Relaxed structures from a DFT study of these cases, among others:
- the reaction O(surface) + 2 HCl(g) → 2 Cl(surface) + H2O(g) on a rearranged form of bare β-Ga2O3(010), after replacing 0.7 O per nm² by 2 Cl each
- the reaction O(surface) + Cl2(g) → 2 Cl(surface) + 1/2 O2(g) on a rearranged form of bare β-Ga2O3(010), after replacing 0.7 O per nm² by 2 Cl each
- the reaction O(surface) + 2 HCl(g) → 2 Cl(surface) + H2O(g) on a rearranged form of bare β-Ga2O3(010), after replacing 2.9 O per nm² by 2 Cl each
- the reaction O(surface) + Cl2(g) → 2 Cl(surface) + 1/2 O2(g) on a rearranged form of bare β-Ga2O3(010), after replacing 2.9 O per nm² by 2 Cl each
- the removal of one surface atom as GaCl3(g) on a rearranged form of bare β-Ga2O3(010), after replacing 2.9 O per nm² by 2 Cl each
- the reaction O(surface) + 2 HCl(g) → 2 Cl(surface) + H2O(g) on a rearranged form of bare β-Ga2O3(010), after replacing 5.1 O per nm² by 2 Cl each
- the reaction O(surface) + Cl2(g) → 2 Cl(surface) + 1/2 O2(g) on a rearranged form of bare β-Ga2O3(010), after replacing 5.1 O per nm² by 2 Cl each
- the removal of one surface atom as GaCl3(g) on a rearranged form of bare β-Ga2O3(010), after replacing 5.1 O per nm² by 2 Cl each

They can include metastable forms and reference structures, such as a clean host or a free molecule. Learned potentials proposed many of the starting structures, and made any amorphous part.

The surface at one coverage (Cl2Ga48O71), relaxed in r2SCAN+rVV10 with the first 40 atoms held:
121
Lattice="11.595 0 0 -2.9132 11.8541 0 0 0 27" pbc="T T F"
O 1.456 0.069 2.014
O 7.253 0.069 2.014
O 1.499 3.641 2.036
O 7.296 3.641 2.036
O 4.134 3.983 2
O 9.931 3.983 2
O -1.263 7.878 2.001
O 4.535 7.878 2.001
O 1.372 8.219 2.036
O 7.17 8.219 2.036
O 1.416 11.791 2.014
O 7.213 11.791 2.014
Ga 1.415 1.8 2.404
Ga 7.213 1.8 2.404
Ga -0.049 4.481 2.366
Ga 5.748 4.481 2.366
Ga 2.92 7.38 2.366
Ga 8.718 7.38 2.366
Ga 1.456 10.06 2.404
Ga 7.253 10.06 2.404
Ga 4.34 0.983 3.488
Ga 10.137 0.983 3.488
Ga 3.006 4.064 3.47
Ga 8.803 4.064 3.47
Ga -0.135 7.796 3.471
Ga 5.663 7.796 3.471
Ga -1.469 10.877 3.488
Ga 4.329 10.877 3.488
O 0.099 5.854 3.574
O 5.896 5.854 3.574
O 2.772 6.006 3.574
O 8.57 6.006 3.574
O 0.068 2.008 3.723
O 5.866 2.008 3.723
O 2.818 2.07 3.684
O 8.616 2.07 3.684
O 0.053 9.79 3.684
O 5.85 9.79 3.684
O 2.803 9.852 3.722
O 8.6 9.852 3.722
O 4.451 7.776 5.047
O 4.308 0.004 5.085
O 10.118 0.02 5.107
O 1.582 3.903 5.111
O 7.358 3.906 5.134
O 4.134 4.143 5.145
O 9.97 4.111 5.061
O -1.337 7.76 5.069
O 1.276 7.953 5.115
O 7.081 7.966 5.147
O -1.42 11.846 5.104
O 4.36 11.821 5.123
Ga 1.368 1.928 5.189
Ga 0.018 4.901 5.173
Ga 5.79 4.909 5.195
Ga 2.829 6.917 5.203
Ga 8.637 6.914 5.207
Ga 1.519 9.939 5.167
Ga 7.327 9.965 5.184
Ga 7.175 1.897 5.262
Ga 5.58 7.828 6.541
Ga 4.362 1.053 6.588
Ga 10.153 1.099 6.619
O 2.82 2.081 6.622
O 8.62 2.094 6.556
Ga 8.818 4.004 6.581
Ga -0.19 7.782 6.59
O 0.064 9.772 6.577
O 2.768 9.841 6.64
O 5.909 9.79 6.625
Ga -1.478 10.837 6.643
O 0.174 1.94 6.674
O 5.923 1.969 6.701
Ga 2.999 4.104 6.745
O 0.04 5.897 6.696
O 5.865 5.952 6.711
O 8.56 9.875 6.664
Ga 4.32 10.828 6.674
O 8.621 5.93 6.757
O 2.858 6.031 6.805
Ga 1.448 9.935 7.979
Ga 7.298 9.981 8.048
O 1.384 11.803 8.047
O 10.175 0.04 8.135
Ga 1.489 1.931 8.065
O 1.544 3.81 8.097
O 10.073 3.848 8.111
O -1.367 7.958 8.133
O 4.489 8.07 8.121
O 4.256 3.999 8.224
Ga 0.056 4.852 8.238
O 1.282 8.049 8.174
O -1.456 11.843 8.186
O 4.307 11.836 8.204
O 7.304 3.809 8.253
Ga 5.834 4.957 8.272
Ga 8.719 6.911 8.332
Ga 2.892 7.085 8.339
O 7.258 8.071 8.396
Ga 6.707 1.863 8.465
Ga 8.718 0.066 9.285
Ga 0.034 11.791 9.335
Ga 8.8 3.712 9.471
O 8.367 1.858 9.647
O 0.026 5.989 9.633
Ga -0.121 8.078 9.602
Ga 5.721 8.11 9.567
O 0.43 10 9.626
O 6.19 10.08 9.611
O 2.587 1.721 9.679
O 8.717 5.69 9.73
O 5.718 6.127 9.671
O 5.48 1.878 9.766
Ga 4.053 2.944 9.862
O 2.785 6.619 10.038
Ga 4.192 5.792 10.739
Ga -1.384 6.045 10.821
O -1.109 7.79 11.124
O 4.031 4.11 11.239
Cl 9.952 3.945 11.631
Cl 5.067 7.916 11.742

The surface at one coverage (Cl8Ga48O68), relaxed in r2SCAN+rVV10 with the first 40 atoms held:
124
Lattice="11.595 0 0 -2.9132 11.8541 0 0 0 27" pbc="T T F"
O 1.456 0.069 2.014
O 7.253 0.069 2.014
O 1.499 3.641 2.036
O 7.296 3.641 2.036
O 4.134 3.983 2
O 9.931 3.983 2
O -1.263 7.878 2.001
O 4.535 7.878 2.001
O 1.372 8.219 2.036
O 7.17 8.219 2.036
O 1.416 11.791 2.014
O 7.213 11.791 2.014
Ga 1.415 1.8 2.404
Ga 7.213 1.8 2.404
Ga -0.049 4.481 2.366
Ga 5.748 4.481 2.366
Ga 2.92 7.38 2.366
Ga 8.718 7.38 2.366
Ga 1.456 10.06 2.404
Ga 7.253 10.06 2.404
Ga 4.34 0.983 3.488
Ga 10.137 0.983 3.488
Ga 3.006 4.064 3.47
Ga 8.803 4.064 3.47
Ga -0.135 7.796 3.471
Ga 5.663 7.796 3.471
Ga -1.469 10.877 3.488
Ga 4.329 10.877 3.488
O 0.099 5.854 3.574
O 5.896 5.854 3.574
O 2.772 6.006 3.574
O 8.57 6.006 3.574
O 0.068 2.008 3.723
O 5.866 2.008 3.723
O 2.818 2.07 3.684
O 8.616 2.07 3.684
O 0.053 9.79 3.684
O 5.85 9.79 3.684
O 2.803 9.852 3.722
O 8.6 9.852 3.722
O -1.337 7.774 5.039
O 1.483 0.001 5.108
O 4.304 0.029 5.099
O 10.119 0.027 5.127
O 1.546 3.895 5.137
O 7.356 3.899 5.112
O 4.111 4.112 5.141
O 9.918 4.133 5.135
O 4.472 7.762 5.066
O 1.305 7.962 5.12
O 7.092 7.954 5.078
O 4.367 11.833 5.113
Ga 1.326 1.927 5.244
Ga 7.173 1.909 5.211
Ga -0.019 4.893 5.18
Ga 5.774 4.871 5.165
Ga 2.86 6.906 5.213
Ga 8.638 6.913 5.198
Ga 1.544 9.973 5.165
Ga 7.324 9.964 5.162
Ga -0.147 7.824 6.493
Ga 5.666 7.79 6.546
Ga 4.337 1.093 6.605
O 8.586 2.072 6.605
O 0.107 9.8 6.574
O 5.899 9.772 6.555
O 8.595 9.845 6.63
O 2.795 9.854 6.622
Ga -1.469 10.851 6.646
Ga 10.113 1.018 6.711
O 5.943 1.939 6.685
O 0.09 1.968 6.722
O 2.767 2.086 6.668
Ga 2.965 4.059 6.742
Ga 8.755 4.057 6.712
O 5.823 5.899 6.67
O 0.071 5.95 6.676
Ga 4.354 10.832 6.671
O 2.857 5.993 6.812
O 8.68 5.999 6.796
O 7.142 7.954 7.986
Ga 7.278 9.944 7.963
Ga 1.51 9.977 7.972
O 7.36 3.834 8.1
O 1.548 3.881 8.134
O -1.243 8.015 8.065
O 1.423 11.839 8.073
O 1.428 0.022 8.172
Ga 7.169 1.878 8.158
Ga 1.28 1.989 8.227
O 4.287 3.95 8.245
O 10.028 4.1 8.242
Ga 0.064 4.946 8.223
Ga 5.895 4.887 8.205
O 4.498 7.991 8.159
O 4.383 11.754 8.236
O 7.19 11.782 8.191
Ga 2.95 7.039 8.329
Ga 8.764 7.104 8.269
O 1.43 8.094 8.253
Ga 0 11.81 9.275
O 8.576 1.756 9.376
Ga 5.857 8.009 9.492
Ga -0.058 8.11 9.515
O 0.348 10.025 9.549
O 2.682 1.734 9.649
O 0.1 6.125 9.646
O 5.844 6.077 9.631
O 6.346 9.789 9.563
Ga 5.78 11.706 9.572
Ga 9.527 3.201 9.804
Ga 3.974 3.023 9.861
O 2.876 6.299 10.027
Cl 5.786 1.766 10.177
Cl -0.066 2.175 10.219
Cl 8.774 7.292 10.455
Ga 4.494 5.771 10.87
Ga 1.32 5.965 11.003
O 4.111 4.109 11.285
Cl 8.986 4.209 11.587
Cl 0.663 8.046 11.729
Cl 5.385 11.635 11.702
Cl 4.991 7.762 11.784
Cl 1.27 4.633 12.613

The surface at one coverage (Cl14Ga48O65), relaxed in r2SCAN+rVV10 with the first 40 atoms held:
127
Lattice="11.595 0 0 -2.9132 11.8541 0 0 0 27" pbc="T T F"
O 1.456 0.069 2.014
O 7.253 0.069 2.014
O 1.499 3.641 2.036
O 7.296 3.641 2.036
O 4.134 3.983 2
O 9.931 3.983 2
O -1.263 7.878 2.001
O 4.535 7.878 2.001
O 1.372 8.219 2.036
O 7.17 8.219 2.036
O 1.416 11.791 2.014
O 7.213 11.791 2.014
Ga 1.415 1.8 2.404
Ga 7.213 1.8 2.404
Ga -0.049 4.481 2.366
Ga 5.748 4.481 2.366
Ga 2.92 7.38 2.366
Ga 8.718 7.38 2.366
Ga 1.456 10.06 2.404
Ga 7.253 10.06 2.404
Ga 4.34 0.983 3.488
Ga 10.137 0.983 3.488
Ga 3.006 4.064 3.47
Ga 8.803 4.064 3.47
Ga -0.135 7.796 3.471
Ga 5.663 7.796 3.471
Ga -1.469 10.877 3.488
Ga 4.329 10.877 3.488
O 0.099 5.854 3.574
O 5.896 5.854 3.574
O 2.772 6.006 3.574
O 8.57 6.006 3.574
O 0.068 2.008 3.723
O 5.866 2.008 3.723
O 2.818 2.07 3.684
O 8.616 2.07 3.684
O 0.053 9.79 3.684
O 5.85 9.79 3.684
O 2.803 9.852 3.722
O 8.6 9.852 3.722
O 4.301 0.02 5.112
O 10.078 0.021 5.098
O 1.529 3.894 5.119
O 4.155 4.108 5.077
O 9.935 4.108 5.071
O -1.266 7.742 5.117
O 4.531 7.755 5.121
O 1.303 7.948 5.106
O 7.123 7.968 5.071
O -1.436 11.848 5.091
O 4.348 11.816 5.137
Ga 1.321 1.903 5.227
O 7.303 3.89 5.153
Ga -0.023 4.923 5.19
Ga 5.769 4.952 5.224
Ga 2.877 6.953 5.209
Ga 8.691 6.952 5.168
Ga 1.491 9.946 5.17
Ga 7.327 9.975 5.168
Ga 7.095 1.888 5.272
Ga 10.019 1.029 6.635
O 2.736 2.072 6.575
O 8.502 2.069 6.625
Ga 2.951 4.011 6.567
Ga 8.719 4.036 6.558
Ga 5.827 7.809 6.575
O 0.064 9.748 6.6
O 2.711 9.843 6.63
O 5.921 9.809 6.593
O 8.6 9.903 6.588
Ga 4.306 10.718 6.603
Ga -1.437 10.851 6.628
Ga 4.274 1.049 6.666
O 0.018 1.943 6.669
O 2.795 5.931 6.732
O 8.574 5.963 6.684
Ga -0.115 7.764 6.68
O 5.919 1.864 6.791
O 0.014 5.864 6.765
O 5.77 5.924 6.794
O 7.133 8.088 8.013
Ga 1.426 9.885 8.031
Ga 7.447 9.949 8.047
O 1.474 3.807 8.146
O 4.163 3.933 8.088
O 9.901 3.993 8.066
O 1.254 7.962 8.126
O 1.33 11.802 8.126
Ga 1.043 1.836 8.234
O 7.22 3.935 8.2
Ga 8.589 6.999 8.211
O -1.369 7.848 8.24
O -1.48 11.816 8.167
O 7.097 11.8 8.167
Ga -0.083 4.804 8.274
Ga 6.918 2.019 8.419
Ga 5.669 4.946 8.384
Ga 2.606 6.781 8.358
Cl 4.351 8.166 8.497
Cl 4.206 11.464 8.711
Ga 2.874 0.035 9.415
O 2.49 1.881 9.486
O 8.517 2.144 9.484
Ga 2.93 3.713 9.492
Ga 8.706 4.013 9.514
O 0.343 10.034 9.566
O 8.432 5.915 9.665
Ga 9.81 0.889 9.804
O -0.145 1.8 9.789
O 2.918 5.641 9.774
Ga -0.869 8.686 9.828
O 5.662 5.836 10.018
Cl 8.627 9.78 10.017
Cl 5.496 2.201 10.168
Cl -0.194 5.335 10.349
Ga 7.204 6.054 11.062
Ga 4.116 6.315 11.071
Ga 0.86 1.879 11.359
Cl 6.308 11.481 11.412
Cl 3.326 8.257 11.521
Cl 2.084 0.002 11.684
Cl 2.32 3.548 11.774
Cl 8.064 4.108 11.807
Cl -0.756 8.069 11.851
Cl 7.138 7.744 12.306
Cl 4.733 5.264 12.846
Cl 11.06 2.151 12.955

The surface at one coverage (Cl20Ga48O62), relaxed in r2SCAN+rVV10 with the first 40 atoms held:
130
Lattice="11.595 0 0 -2.9132 11.8541 0 0 0 27" pbc="T T F"
O 1.456 0.069 2.014
O 7.253 0.069 2.014
O 1.499 3.641 2.036
O 7.296 3.641 2.036
O 4.134 3.983 2
O 9.931 3.983 2
O -1.263 7.878 2.001
O 4.535 7.878 2.001
O 1.372 8.219 2.036
O 7.17 8.219 2.036
O 1.416 11.791 2.014
O 7.213 11.791 2.014
Ga 1.415 1.8 2.404
Ga 7.213 1.8 2.404
Ga -0.049 4.481 2.366
Ga 5.748 4.481 2.366
Ga 2.92 7.38 2.366
Ga 8.718 7.38 2.366
Ga 1.456 10.06 2.404
Ga 7.253 10.06 2.404
Ga 4.34 0.983 3.488
Ga 10.137 0.983 3.488
Ga 3.006 4.064 3.47
Ga 8.803 4.064 3.47
Ga -0.135 7.796 3.471
Ga 5.663 7.796 3.471
Ga -1.469 10.877 3.488
Ga 4.329 10.877 3.488
O 0.099 5.854 3.574
O 5.896 5.854 3.574
O 2.772 6.006 3.574
O 8.57 6.006 3.574
O 0.068 2.008 3.723
O 5.866 2.008 3.723
O 2.818 2.07 3.684
O 8.616 2.07 3.684
O 0.053 9.79 3.684
O 5.85 9.79 3.684
O 2.803 9.852 3.722
O 8.6 9.852 3.722
O 4.303 0.041 5.129
O 10.106 0.04 5.128
O 1.556 3.911 5.07
O 7.336 3.896 5.088
O 4.138 4.115 5.116
O 9.93 4.114 5.123
O 4.539 7.734 5.078
O -1.278 7.761 5.084
O 1.344 7.971 5.127
O 7.179 7.959 5.147
O -1.416 11.838 5.097
O 4.38 11.84 5.084
Ga 1.381 1.892 5.157
Ga 7.127 1.883 5.178
Ga -0.019 4.918 5.201
Ga 5.775 4.925 5.194
Ga 2.897 6.94 5.206
Ga 8.706 6.902 5.237
Ga 1.554 9.976 5.206
Ga 7.365 9.966 5.261
O 5.947 9.761 6.542
Ga 10.143 1.123 6.597
O 5.904 1.92 6.641
O 0.137 2 6.591
O 2.793 2.104 6.604
O 8.564 2.072 6.583
Ga 2.879 4.095 6.571
Ga 8.658 4.064 6.585
Ga -0.078 7.836 6.582
Ga 5.759 7.83 6.574
O 0.164 9.81 6.593
Ga 4.443 10.788 6.6
Ga 4.318 1.018 6.71
O 0.085 5.926 6.717
O 5.897 5.903 6.723
O 2.813 9.952 6.67
Ga -1.37 10.848 6.661
O 8.707 5.947 6.828
O 2.904 5.982 6.783
O 8.554 10.109 6.782
Ga 7.134 1.905 8.05
Ga 1.368 2.003 8.019
O 7.396 3.781 8.025
O 1.578 3.882 7.994
O 7.464 0.027 8.067
O 1.63 0.125 8.099
O 4.568 7.89 8.097
O -1.299 7.976 8.078
O 1.422 8.039 8.14
Ga 1.663 10.023 8.141
O 7.307 8.03 8.16
O 4.333 0.097 8.308
Ga 6.071 4.982 8.323
Ga 2.975 7.024 8.337
Ga 0.255 5.063 8.352
Ga 8.806 6.948 8.427
Ga 7.668 9.904 8.43
Cl 4.344 3.672 8.645
Cl 10.123 3.703 8.604
Cl 10.304 0.527 8.763
O 0.29 9.934 9.416
O 6.04 9.88 9.362
Ga 5.805 8.008 9.501
Ga -0.045 8.112 9.505
Ga -0.075 11.729 9.54
O -0.031 6.218 9.694
O 6.235 6.166 9.652
Ga 4.874 11.236 9.815
O 8.854 6.227 10.136
Cl 3.131 9.87 10.15
Cl 8.986 9.865 10.211
Cl 6.951 1.604 10.281
Cl 1.891 1.865 10.261
Cl 3.001 6.234 10.326
Ga -1.186 5.946 11.239
Ga 7.299 6.001 11.262
Cl -0.215 8.007 11.803
Cl 6.148 7.973 11.782
Cl 0.745 11.471 11.824
Cl -0.409 4.049 11.877
Cl 6.334 4.245 12.018
Cl 5.851 11.418 11.978
Cl 8.847 6.271 13.002
Cl 3.129 2.918 13.302
Ga 3.871 0.97 13.637
Cl 3.223 9.491 13.617
Cl 6.184 1.258 13.695
Ga 4.484 11.174 13.832
Cl 0.411 11.652 15.304
Cl 5.837 11.38 15.436
